Computed values

We ran DFT (LDA) on a bilayer of ZrSSe (S-Zr-Se from the bottom) on GaSe in AbbA AbC stacking (registry given bottom first, anions in caps, strained to a shared lattice constant a) (remark: not checked against measurements) and found that its ΔE_stack (reference: AbbA BcA) is 60.88 meV per unit cell, its van der Waals gap (distance between facing atomic planes) is 3.517 Å and its electrostatic potential offset between vacuum plateaus (top minus bottom) is -318.0 mV.